Calculated properties

## C18H16Cl2N4Pd (P-1), pressurized to 0.5 GPa
HSE06+D3 results
calculated electronic band gap: 4.2 eV

## Na5HF4 (C2/m), +0.5% (010) biaxial strain
HSE results
calculated Eg^dir: 6.718 eV
strain-induced change in total energy: 0.097 meV per atom
direction-averaged in-plane stress σip (positive for tension): 0.459 GPa